Simulation summary

DFT-HSE06 run on ordered Cd₀.₅Zn₀.₅O in P3m1 finished: theoretical largest spacing between adjacent energy levels near the Fermi level = 1.247 eV, theoretical energy separation between the highest filled and lowest empty states = 1.247 eV
HSEsol run on LiMn2InTe4 in I-42m, neutral Mn vacancy, 32-atom cell finished: theoretical largest spacing between adjacent energy levels near the Fermi level = 1.286 eV, net spin magnetization integrated over the cell = 3 μ_B, largest local spin magnetic moment μ_spin = 4.434 μ_B
DFT-PBE run on YSc₂InN₄ in I4̄m2, point defect V(Y)⁰, 32-atom host supercell (remark: doubtful: the moment doesn't fit the electron count, so bands are partly filled on this k-mesh) finished: theoretical largest spacing between adjacent energy levels near the Fermi level = 0.965 eV, theoretical energy separation between the highest filled and lowest empty states = 0.000 eV
DFT-PBE run on InGa₄YN₆ in P3m1, point defect O(N) (site 3 of 6), on 1 of 18 sublattice sites finished: theoretical largest spacing between adjacent energy levels near the Fermi level = 0.437 eV, theoretical energy separation between the highest filled and lowest empty states = 0.000 eV
DFT-PBE run on Hf3ZrO8 in I-42m, Y substituting for Hf (site 2 of 2), 1 in 12 (remark: doubtful: the moment doesn't fit the electron count, so bands are partly filled on this k-mesh) finished: theoretical largest spacing between adjacent energy levels near the Fermi level = 4.376 eV, theoretical energy separation between the highest filled and lowest empty states = 0.000 eV
DFT-PBEsol run on ordered Ge₀.₇₅Si₀.₂₅ in R3m, point defect Ge(Si)⁰, 28-atom host supercell finished: theoretical largest spacing between adjacent energy levels near the Fermi level = 0.306 eV, theoretical energy separation between the highest filled and lowest empty states = 0.306 eV
mBJ run on BeZnO₂ in P3m1 finished: theoretical largest spacing between adjacent energy levels near the Fermi level = 3.714 eV, theoretical energy separation between the highest filled and lowest empty states = 3.714 eV
PBE+D3(BJ) run on Ga₅Al₂As₇ in Cm, point defect Ge(Ga) (site 2 of 5), on 1 of 15 sublattice sites finished: theoretical largest spacing between adjacent energy levels near the Fermi level = 0.284 eV, theoretical energy separation between the highest filled and lowest empty states = 0.000 eV